## monoclinic gallium(III) oxide, Arᵢ, lowest-energy structure on the migration pathway
hybrid DFT (HSE06) results
remark: not checked against measurements
relaxation volume of the defect with charge 0: 18.3 Å^3

## cubic Y2O3 (Ia-3), C on O's site next to a vacancy of O, in the lowest form on its migration path
DFT (PBEsol) results
remark: a rival form or path lies close; not checked against measurements
relaxation volume of the defect with charge 0: -1.1 Å^3

## gallium(III) nitride, O_{N}, most stable geometry for each charge state
DD-r2SCAN results
remark: not checked against measurements
charge-state +1 relaxation volume, Fermi level pinned to the valence band edge: 0.5 Å^3
defect relaxation volume in charge state +1 at EF = E_CBM: 6.6 Å^3
sensitivity of the defect formation energy to biaxial tensile strain in the (001) plane, charge state +1, electron chemical potential at the VBM: -44 meV/%
linear coefficient of E_f(ε) for uniaxial stress in the [100] direction, ε > 0 in tension, charge state +1, εF at the VBM: -15 meV/%

## zinc-blende GaAs (F-43m), As on Ga's site, in its lowest form at each charge
DFT (r2SCAN) results
charge-state +1 relaxation volume, Fermi level pinned to the valence band edge: 8.9 Å^3
defect relaxation volume in charge state +1 at EF = E_CBM: 26.7 Å^3
sensitivity of the defect formation energy to biaxial tensile strain in the (001) plane, charge state +1, electron chemical potential at the VBM: -46 meV/%
linear coefficient of E_f(ε) for uniaxial stress in the [110] direction, ε > 0 in tension, charge state +1, εF at the VBM: -23 meV/%

## monoclinic hafnia (P2₁/c, No. 14), (N_{O} + Ti_{Hf}) complex, most stable geometry for each charge state
hybrid DFT (HSE06) results
remark: not checked against measurements
charge-state +2 relaxation volume, Fermi level pinned to the valence band edge: -2.6 Å^3
defect relaxation volume in charge state +2 at EF = E_CBM: -2.5 Å^3

## cobalt disilicide (Fm3̄m, No. 225), Sbᵢ
DFT (r2SCAN) results
relaxation volume V_rel calculated with a supercell of 192 lattice sites: 21.7 Å^3
separation between the defect atom and its nearest Co neighbour: 2.57 Å
Bader charge on the Sb point-defect atom: 0.42 e

## anatase titania (I4₁/amd, No. 141), Zrᵢ, lowest-energy structure on the migration pathway
DFT (PBEsol) results
remark: not checked against measurements
charge-state +4 relaxation volume, Fermi level pinned to the valence band edge: 26.0 Å^3
defect relaxation volume in charge state +4 at EF = E_CBM: 21.2 Å^3

## ruthenium metal, V_{Ru}, lowest-energy structure on the migration pathway
RPBE results
remark: the same calculation in PBEsol missed its lab check
defect relaxation volume: -4.1 Å^3

## RuO2 (P42/mnm), H migration by the interstitial mechanism, at the highest saddle for diffusion in three dimensions, H next to 1 O
DFT (r2SCAN) results
remark: run without spin, though r2SCAN would give the crystal moments; rough, from a coarse k-mesh
defect relaxation volume: 4.2 Å^3

## zinc-blende silicon carbide, (C_{Si} + O_{C}) complex, most stable geometry for each charge state
DFT (r2SCAN) results
remark: not checked against measurements
charge-state +1 relaxation volume, Fermi level pinned to the valence band edge: -8.1 Å^3
defect relaxation volume in charge state +1 at EF = E_CBM: -8.5 Å^3
sensitivity of the defect formation energy to biaxial tensile strain in the (001) plane, charge state +1, electron chemical potential at the VBM: 155 meV/%
strain derivative of the defect formation energy for uniaxial stress along [110] (tensile strain positive), charge state +1, EF at the VBM, minimum over defect orientations: -5 meV/%
upper limit over orientations of the formation energy vs. tensile strain slope, uniaxial stress along [110], charge +1, Fermi energy at the valence band edge: 169 meV/%

## α-aluminum oxide, Pd_{Al}, most stable geometry for each charge state
DD-r2SCAN results
remark: not checked against measurements
charge-state +1 relaxation volume, Fermi level pinned to the valence band edge: 5.0 Å^3
defect relaxation volume in charge state +1 at EF = E_CBM: 13.0 Å^3
sensitivity of the defect formation energy to biaxial tensile strain in the (001) plane, charge state +1, electron chemical potential at the VBM: -54 meV/%
linear coefficient of E_f(ε) for uniaxial stress in the [100] direction, ε > 0 in tension, charge state +1, εF at the VBM: -19 meV/%

## AuAl (P21/m), interstitial C, cell with β = 92°
DFT (r2SCAN) results
remark: may depend on the cell's size
relaxation volume V_rel calculated with a supercell of 240 lattice sites: 10.8 Å^3
separation between the defect atom and its nearest Al neighbour: 1.96 Å
Bader charge on the C point-defect atom: -2.30 e

## alpha-titanium, Mn_{Ti}
DFT (PBEsol) results
remark: this method missed its lab check
defect relaxation volume: -5.0 Å^3
dE_f/dε for biaxial strain in the (001) plane, tension positive: 40 meV/%
slope of defect formation energy vs. axial tensile strain, uniaxial stress in the [100] direction: 11 meV/%

## aluminum, (In_{Al} + V_{Al}) complex, lowest-energy structure on the migration pathway
DFT (r2SCAN) results
remark: the same calculation in PBEsol missed its lab check
defect relaxation volume: 4.8 Å^3

## rhodium silicide (P2₁3, No. 198), V_{Si}
DFT (r2SCAN) results
relaxation volume V_rel calculated with a supercell of 216 lattice sites: -2.1 Å^3
minimum distance between the vacant lattice site and Rh: 2.53 Å

## β-silicon nitride, Sb_{Si}, most stable geometry for each charge state
hybrid DFT (HSE06) results
remark: not checked against measurements
charge-state -1 relaxation volume, Fermi level pinned to the valence band edge: 8.8 Å^3
defect relaxation volume in charge state -1 at EF = E_CBM: 6.6 Å^3
sensitivity of the defect formation energy to biaxial tensile strain in the (001) plane, charge state -1, electron chemical potential at the VBM: -330 meV/%
strain derivative of the defect formation energy for uniaxial stress along [100] (tensile strain positive), charge state -1, EF at the VBM, minimum over defect orientations: -236 meV/%
upper limit over orientations of the formation energy vs. tensile strain slope, uniaxial stress along [100], charge -1, Fermi energy at the valence band edge: 26 meV/%

## alpha-quartz SiO2 (P3221), Pb on Si's site, in its lowest form at each charge
DD-r2SCAN results
remark: not checked against measurements
charge-state -1 relaxation volume, Fermi level pinned to the valence band edge: 29.3 Å^3
defect relaxation volume in charge state -1 at EF = E_CBM: 8.7 Å^3

## zinc(II) oxide, Cu_{Zn}, most stable geometry for each charge state
hybrid DFT (HSE06) results
remark: not checked against measurements
relaxation volume of the defect with charge 0: -0.2 Å^3
slope of the defect formation energy versus biaxial strain in the (001) plane (tensile positive) for charge state 0: -18 meV/%
formation energy change per unit tensile strain under [100] uniaxial stress, defect charge 0: -5 meV/%

## rutile germania (P4₂/mnm, No. 136), Naᵢ, lowest-energy structure on the migration pathway
DFT (r2SCAN) results
remark: not checked against measurements
charge-state +1 relaxation volume, Fermi level pinned to the valence band edge: 13.2 Å^3
defect relaxation volume in charge state +1 at EF = E_CBM: 21.4 Å^3

## bixbyite indium(III) oxide, (Sn_{In} + V_{In}) complex, lowest-energy structure on the migration pathway
hybrid DFT (HSE06) results
remark: a rival form or path lies close; not checked against measurements
charge-state -2 relaxation volume, Fermi level pinned to the valence band edge: 4.0 Å^3
defect relaxation volume in charge state -2 at EF = E_CBM: -7.9 Å^3

## zinc-blende SiGe (F4̄3m, No. 216), Se_{Si}, ordered alloy, lowest-energy configuration for each charge state
DD-r2SCAN results
remark: not checked against measurements
charge-state +2 relaxation volume, Fermi level pinned to the valence band edge: 9.6 Å^3
defect relaxation volume in charge state +2 at EF = E_CBM: 4.3 Å^3
sensitivity of the defect formation energy to biaxial tensile strain in the (001) plane, charge state +2, electron chemical potential at the VBM: -68 meV/%
linear coefficient of E_f(ε) for uniaxial stress in the [110] direction, ε > 0 in tension, charge state +2, εF at the VBM: -33 meV/%

## fluorite-type nickel disilicide, Ti_{Ni}
RPBE results
remark: not checked against measurements
defect relaxation volume: 11.8 Å^3
dE_f/dε for biaxial strain in the (001) plane, tension positive: -59 meV/%
slope of defect formation energy vs. axial tensile strain, uniaxial stress in the [100] direction: -17 meV/%

## lithium aluminide (Fd3̄m, No. 227), Nᵢ
DFT (r2SCAN) results
remark: another form has nearly the same energy
relaxation volume V_rel calculated with a supercell of 256 lattice sites: 12.1 Å^3
separation between the defect atom and its nearest Al neighbour: 1.81 Å

## niobium metal, Al_{Nb}
DFT (PBEsol) results
remark: this method missed its lab check
defect relaxation volume: -2.2 Å^3